Computed values

α-cristobalite SiO2(101) surface with a single-silanol density of 4.9 nm⁻², reaction O-Fe(C5H5)* + O3 → O-Fe(C5H5O3)* (oxidant's insertion; following O-H* + FeCp2 → O-Fe(C5H5)* + CpH; the grafted Fe is bonded to one O and one OH of the surface), surface supercell of 1.63 nm²
functional: rev-vdW-DF2//r2SCAN+rVV10
remark: not checked against measurements
reactant adsorption energy (negative if bound): -0.78 eV
energy of reaction, from isolated reactants to product: -1.21 eV
reaction energy at the most stable site found, from separated reactants to product: -1.65 eV